Task: estimate the r2SCAN result for Pu2Os3Si (space group R-3m).
Answer: nearest neighbours (Os–Si) 2.56 Å and nearest neighbours (Pu–Os) 2.98 Å

Q: What does r2SCAN give for HfTiAl intermetallic (space group #194)?
A: The nearest neighbours (Ti–Al) is 2.68 Å and the nearest neighbours (Hf–Hf) is 2.91 Å.

Q: What does r2SCAN give for the tantalum vanadium germanide Ta₂V₃Ge (space group #194)?
A: The nearest neighbours (V–V) is 2.39 Å, the nearest neighbours (V–Ge) is 2.57 Å and the nearest neighbours (Ta–Ge) is 2.91 Å.

Task: estimate the r²SCAN+rVV10 result for Ba₃SrNi intermetallic (space group #9).
Answer: nearest neighbours (Ba–Ni) 2.98 Å and nearest neighbours (Sr–Ni) 3.00 Å

Task: estimate the r2SCAN result for TiTc₄Al intermetallic (space group #65).
Answer: nearest neighbours (Tc–Tc) 2.61 Å, nearest neighbours (Tc–Al) 2.67 Å and nearest neighbours (Ti–Tc) 2.67 Å

Task: estimate the r2SCAN result for C₃CaK₄N₆ (space group #229).
Answer: nearest neighbours (C–N) 1.24 Å, nearest neighbours (Ca–N) 2.58 Å and nearest neighbours (K–N) 2.78 Å

Task: estimate the r2SCAN result for Pr₆S₁₇Si₄ (space group #2).
Answer: nearest neighbours (Si–S) 2.09 Å and nearest neighbours (Pr–S) 2.79 Å

Task: estimate the r²SCAN+rVV10 result for the cesium silver vanadium sulfide CsAg₃VS₄ (space group #215).
Answer: nearest neighbours (V–S) 2.23 Å, nearest neighbours (Ag–S) 2.59 Å and nearest neighbours (Cs–S) 3.19 Å

Q: What does r2SCAN give for Ca₂Pt₄CuGa₃ intermetallic (space group #115)?
A: The nearest neighbours (Pt–Ga) is 2.45 Å, the nearest neighbours (Pt–Cu) is 2.54 Å and the nearest neighbours (Ca–Pt) is 3.11 Å.

Task: estimate the r²SCAN+rVV10 result for Br₄Cl₂Rb₂Se (space group #139).
Answer: nearest neighbours (Se–Cl) 2.42 Å, nearest neighbours (Se–Br) 2.58 Å and nearest neighbours (Rb–Br) 3.63 Å

Q: What does r2SCAN give for TaNb₁₂Al₃ intermetallic (space group #47)?
A: The nearest neighbours (Nb–Nb) is 2.50 Å, the nearest neighbours (Nb–Al) is 2.88 Å and the nearest neighbours (Ta–Nb) is 2.91 Å.

Q: What does r2SCAN give for ScMgIr (space group I4mm)?
A: The nearest neighbours (Sc–Ir) is 2.69 Å and the nearest neighbours (Mg–Ir) is 2.75 Å.